DFT results

ScMnPt2 (I4/mmm) | r2SCAN meta-GGA | shortest Mn–Pt bond length 2.79 Å | shortest Sc–Pt bond length 2.79 Å
LaIr2SnSb (P4/nmm) | r2SCAN meta-GGA | shortest Ir–Sb bond length 2.56 Å | shortest Ir–Sn bond length 2.67 Å | shortest La–Ir bond length 3.37 Å
Cu2VO5H (P2_12_12_1) | r2SCAN meta-GGA | shortest O–H bond length 0.97 Å | shortest V–O bond length 1.66 Å | shortest Cu–O bond length 1.87 Å
PuCs4F7 (C2/m) | r²SCAN+U | shortest Pu–F bond length 2.25 Å | shortest Cs–F bond length 2.74 Å
Nb2Co3Ir3 (Amm2) | r2SCAN meta-GGA | Co–Co nearest-neighbor distance 2.57 Å | shortest Co–Ir bond length 2.60 Å | shortest Nb–Ir bond length 2.61 Å | shortest Nb–Co bond length 2.62 Å
MgZnAl2 (I4/mmm) | r2SCAN meta-GGA | Al–Al nearest-neighbor distance 2.84 Å | shortest Mg–Zn bond length 2.84 Å
FeLaSi2 (R-3m) | r2SCAN meta-GGA | shortest Fe–Si bond length 2.38 Å | shortest La–Si bond length 3.12 Å
Ir2In2Ga (Ibam) | r2SCAN meta-GGA | Ga–Ga nearest-neighbor distance 2.51 Å | shortest Ir–Ga bond length 2.52 Å | shortest Ir–In bond length 2.70 Å
Zr2Sc (P6/mmm) | r2SCAN meta-GGA | Zr–Zr nearest-neighbor distance 2.89 Å | Sc–Sc nearest-neighbor distance 3.17 Å
Bi2Pt2Y7 (Imm2) | r2SCAN meta-GGA | shortest Y–Pt bond length 2.89 Å | shortest Y–Bi bond length 3.17 Å
K2EuSi4O10F (P21/m) | r2SCAN meta-GGA | shortest Si–O bond length 1.58 Å | shortest Eu–F bond length 2.25 Å | shortest Eu–O bond length 2.25 Å | shortest K–F bond length 2.71 Å | shortest K–O bond length 2.80 Å
GaNbTiC (P6_3mc) | r2SCAN meta-GGA | shortest Ti–C bond length 2.10 Å | shortest Nb–C bond length 2.19 Å | shortest Ti–Ga bond length 2.80 Å
Ba3Ge2As4 (C2/c) | r²SCAN+rVV10 | shortest Ge–As bond length 2.42 Å | shortest Ba–As bond length 3.27 Å
BaSrCaSeO6 (F-43m) | r2SCAN meta-GGA | shortest Se–O bond length 1.81 Å | shortest Ca–O bond length 2.25 Å | shortest Ba–O bond length 2.88 Å | shortest Sr–O bond length 2.88 Å
CsRbV2Cl8 (R-3) | r²SCAN+U+rVV10 | shortest V–Cl bond length 2.23 Å | shortest Rb–Cl bond length 3.30 Å | shortest Cs–Cl bond length 3.53 Å
InTmCaCl6 (P-31c) | r²SCAN+rVV10 | shortest Tm–Cl bond length 2.60 Å | shortest Ca–Cl bond length 2.73 Å | shortest In–Cl bond length 3.14 Å